DFT results

Calculations on trigonal S (sulphur) in P3<sub>2</sub>21, no. 154 (+3.6% shear, axes [1-100] and [11-20]) with HSE06+BSE yield a binding energy of the lowest direct exciton of 0.765 eV, an energy of the lowest bright exciton of 2.930 eV and a refractive index at 589 nm with excitons of 2.615. When unstrained S (Fddd) is measured, the refractive index is 2.038 (native sulphur).
With G0W0+BSE, we obtain for orthorhombic SrHfO<sub>3</sub> (strontium hafnium oxide) in Cmcm, no. 63 (fixed SrPtO<sub>3</sub> cell) a binding energy of the lowest direct exciton of 0.527 eV and a refractive index at 589 nm with excitons of 2.024.
Calculations on monoclinic C<sub>2</sub>BiO<sub>3</sub> in C2/m, no. 12 (biaxial ε<sub>∥</sub> = -2.4%, (100) plane) with G0W0+BSE yield a binding energy of the lowest direct exciton of 1.511 eV and a refractive index at 589 nm with excitons of 2.183.
Calculations on rhombohedral MgCN<sub>2</sub> (magnesium carbodiimide) in R-3m, no. 166 (+2.25% shear, axes [11-20] and [1-100]) with G0W0+BSE yield a binding energy of the lowest direct exciton of 1.480 eV and a refractive index at 589 nm with excitons of 1.869.
With HSE06+BSE, we obtain for rhombohedral NaYSeTe in R3m, no. 160 a binding energy of the lowest direct exciton of 0.465 eV and an energy of the lowest bright exciton of 2.571 eV.
With HSE06+BSE, we obtain for rutile HfO2 in P42/mnm (-1% biaxial strain in the (001) plane) a binding energy of the lowest direct exciton of 0.421 eV and a refractive index at 589 nm with excitons of 2.157. In the lab, unstrained HfO2 (phase not stated) shows a refractive index of 1.95 (infrared).
With HSE06+BSE, we obtain for alpha-cristobalite silicon dioxide in P4<sub>1</sub>2<sub>1</sub>2, no. 92 (+2% axial strain in the [001] direction) a binding energy of the lowest direct exciton of 1.281 eV and a refractive index at 589 nm with excitons of 1.518. Measurements on unstrained SiO2 (low-cristobalite, P41212) find a refractive index of 1.487 (at 589 nm, 298 K, synthetic, mean index, white light, immersion). Measurements on unstrained SiO2 (α-quartz, P3121) find an exciton binding energy of 0.6 eV (single crystal, approximate, absorption edge minus first exciton peak).
With HSE06+BSE, we obtain for hexagonal SnSiO<sub>4</sub> in P6<sub>3</sub>, no. 173 a binding energy of the lowest direct exciton of 1.663 eV, an energy of the lowest bright exciton of 3.981 eV and a refractive index at 589 nm with excitons of 1.599.
Calculations on tetragonal Cs<sub>2</sub>GeF<sub>2</sub>Cl<sub>4</sub> in I4/mmm, no. 139 with HSE06+BSE yield a binding energy of the lowest direct exciton of 1.941 eV, an energy of the lowest bright exciton of 3.313 eV and a refractive index at 589 nm with excitons of 1.707.
Calculations on KGaC2O6 in R-3 (on the lattice of KAlC2O6) with HSE06+BSE yield a binding energy of the lowest direct exciton of 2.563 eV, an energy of the lowest bright exciton of 5.418 eV and a refractive index at 589 nm with excitons of 1.752.
With HSE06+BSE, we obtain for monoclinic CaO<sub>2</sub> (calcium dioxide) in C2/c, no. 15 (+1% axial strain in the [010] direction) a binding energy of the lowest direct exciton of 1.989 eV and a refractive index at 589 nm with excitons of 1.862. As measured, unstrained CaO2 (tetragonal, I4/mmm) has a refractive index of 1.895 (at 589 nm).
Calculations on LuAlO3 in P21/m (on the lattice of ScAlO3) with HSE06+BSE (remark: doubtful) yield a binding energy of the lowest direct exciton of 0.938 eV, an energy of the lowest bright exciton of 5.734 eV and a refractive index at 589 nm with excitons of 1.883. Measurements on unstrained LuAlO3 (Pnma) find a refractive index of 1.94 (single crystal, at 365 nm, Ce-activated).